Computed values

crystal	space group	theory	calculated band gap [eV]
CdGe$_{2}$O$_{5}$	P$\bar{1}$	hybrid DFT (HSE06)	3.60
LuBi$_{2}$O$_{4}$Cl	P4/mmm	DD-r²SCANH with spin-orbit coupling	2.92